First-principles data

Al2BAs3 [P3m1, No. 156], +2% biaxial strain in the (0001) plane by r2SCAN → strain perpendicular to the (0001) plane -0.825 %
SrCuRuGe2 [I-4m2, No. 119] by GAM → volume 20 A^3/atom